Calculations on La3Rh2Pt7 (space group R-3m) with r²SCAN yield a heat of formation of -0.93 eV atom⁻¹.

Calculations on the terbium tungsten boride Tb3WB7 (space group No. 63) with r²SCAN yield a heat of formation of -0.63 eV atom⁻¹.

Calculations on Y2NiAu3Al4 (space group P-4m2) with r²SCAN yield a heat of formation of -0.73 eV atom⁻¹.

Calculations on the rubidium thulium scandium telluride Rb3Tm2ScTe6 (space group No. 12) with r2SCAN+rVV10 yield a heat of formation of -1.57 eV atom⁻¹.

With r²SCAN, we obtain for intermetallic Cu2AgIn (space group No. 44) a heat of formation of 0.04 eV atom⁻¹.

With r²SCAN, we obtain for LaScAu4 (space group P4/mmm) a heat of formation of -0.79 eV atom⁻¹.

Calculations on intermetallic Ca2Rh (space group No. 139) with r2SCAN+rVV10 yield a heat of formation of -0.28 eV atom⁻¹.

Calculations on Ta4V2Si3C3 (space group No. 15) with r²SCAN yield a heat of formation of -0.58 eV atom⁻¹.

Calculations on La2Au6In (space group P-3m1) with r²SCAN yield a heat of formation of -0.70 eV atom⁻¹.

Calculations on C2H12F5N6Sb (space group No. 12) with r2SCAN+rVV10 yield a heat of formation of -0.93 eV atom⁻¹.

Calculations on the manganese protactinium tin sulfide Mn4PaSnS8 (space group No. 160) with r²SCAN yield a heat of formation of -1.11 eV atom⁻¹.

Calculations on NiFe2Br6Cl2 (space group P-3) with r2SCAN+U+rVV10 yield a heat of formation of -0.66 eV atom⁻¹.

With r2SCAN+rVV10, we obtain for Fr2CuI5 (space group Fmmm) a heat of formation of -0.90 eV atom⁻¹.

With r²SCAN, we obtain for Zr2Ru5GeSi2 (space group P4/mbm) a heat of formation of -0.73 eV atom⁻¹.

With r²SCAN, we obtain for intermetallic Tb4CoCd (space group No. 216) a heat of formation of -0.22 eV atom⁻¹.

Calculations on CsK2Ag3P2 (space group R-3m) with r2SCAN+rVV10 yield a heat of formation of -0.42 eV atom⁻¹.

Calculations on PuGeF6 (space group R-3m) with r2SCAN+U yield a heat of formation of -3.10 eV atom⁻¹.

Calculations on the erbium ruthenium silicide Er2Ru3Si5 (space group No. 72) with r²SCAN yield a heat of formation of -0.89 eV atom⁻¹.

Calculations on SrAs2O4 (space group No. 5) with r2SCAN+rVV10 yield a heat of formation of -2.00 eV atom⁻¹.

With r²SCAN, we obtain for the uranium cobalt boride U3Co7B2 (space group No. 194) a heat of formation of -0.25 eV atom⁻¹.

With r²SCAN, we obtain for Y3Fe6Co2Ni (space group R-3m) a heat of formation of -0.07 eV atom⁻¹.

With r²SCAN, we obtain for intermetallic Ba13Ca2 (space group No. 2) a heat of formation of -0.01 eV atom⁻¹.

With r²SCAN, we obtain for Am6TeO12 (space group No. 148) a heat of formation of -2.90 eV atom⁻¹.

With r2SCAN+rVV10, we obtain for CsZrPS5 (space group No. 2) a heat of formation of -1.22 eV atom⁻¹.